InIrO4 (P21/c) by r²SCAN+DMFT at 600 K, paramagnetic, with an assumed rate for phonons (remark: with mostly assumed scattering) -> ρ_DMFT(600 K) 155 uOhm cm
hexagonal CaSc₉ZrO₁₈B (P6₃/m) by DFT-r2SCAN -> V/N 12 Å^3/atom
orthorhombic IrHoSi₂(110) surface (Cmcm) by DFT-r2SCAN -> electron work function 3.5 eV
tetragonal InGe₂Sb (I4̄2d) by r²SCAN+rVV10 -> theoretical density 5.51 g/cm3, decomposition energy ΔEd (compound minus competing phases) 177 meV per atom, cohesion energy 3.31 eV per atom, DOS at EF 0.01 per eV per atom
Cu3FeS4 (I-42m) by DFT-r2SCAN -> formation enthalpy -0.4 eV per atom
tetragonal Nb₅Ba₂NaO₁₅ (P4bm) by DFT-r2SCAN -> magnetic moment 0.0 μB per atom
alpha-Zn2V2O7 (C2/c) by G0W0 from r²SCAN (with r²SCAN's spin-orbit coupling added) -> calculated Eg^dir (G0W0+SOC) 4.95 eV, smallest vertical gap minus band gap by single-shot GW including spin-orbit effects 0.10 eV
monoclinic MnAgO₂ (C2/m) by Boltzmann equation in r²SCAN+U -> coherence fraction κC/κL at 300 K (r2SCAN+U, BTE) 0.57 %, average phonon linewidth-to-frequency ratio at 300 K from the Boltzmann transport equation with r2SCAN+U 1.67 %
Sr2ZnOsO6 (P21/c) by DFT-r2SCAN -> maximum on-site magnetic moment 0.90 Bohr magnetons, magnetization 0.19 T, absolute value of the spin polarization at EF 100 %, E(lowest non-FM order) − E(FM) 14 meV per magnetic atom
rhombohedral SnCrSe₃ (R3̄) by r²SCAN+rVV10 (remark: the magnetic order is undecided) -> maximum on-site magnetic moment 2.97 Bohr magnetons, magnetization 0.29 T, E(lowest non-FM order) − E(FM) 6 meV per magnetic atom
BiInO4 (Cmmm) by r²SCAN+rVV10 -> magnetic moment 0.0 μB per atom
rhombohedral Bi₂Te₂S (R3̄m) by AMSET without the carriers' screening of phonons (r²SCAN's bands fitted to HSE06's, with spin-orbit coupling) -> p-type Seebeck coefficient S (10¹⁹ cm⁻³, 600 K, AMSET) 355 μV K⁻¹, intrinsic hole–polar-phonon scattering rate at 600 K 111.1 per ps, ratio of POP to total scattering rate for holes in the pristine crystal at T = 600 K 75 %
Zn2SnSe4 (I-42m) by r²SCAN+rVV10 -> V/N 25 Å^3/atom
monoclinic InPd₂Y₄Ge₄ (C2/m) by DFT-r2SCAN -> formation enthalpy -1.0 eV per atom
triclinic Mo₃Fe₂AgO₁₂ (P1̄) by r²SCAN+U -> bulk elastic modulus 51 GPa
orthorhombic KN₅ (Pnma) by DFT-HSE06 -> calculated electronic band gap 7.5 eV